First-principles data

An Al$_{Pt}$ center in A15 Ta$_3$Pt (site fraction 1/8) was studied in PBEsol, where its density of states within about 0.4 eV of the Fermi level equals 0.867 states/eV per atom.
Within r2SCAN, a Nb$_{Ti}$ center (6-fold site) in Ti$_5$PdSb$_2$ [C2/c, #15] (site fraction 1/20) is found to have a density of states within about 0.4 eV of the Fermi level of 1.075 states/eV per atom.
Within HISS, Ti$_3$Ta$_2$Al$_2$C$_3$ [R3m, #160] is found to have a density of states within about 0.4 eV of the Fermi level of 0.240 states/eV per atom.
Within r2SCAN, RhNiCu$_2$Al$_4$ [C2, #5] is found to have a density of states within about 0.4 eV of the Fermi level of 0.303 states/eV per atom.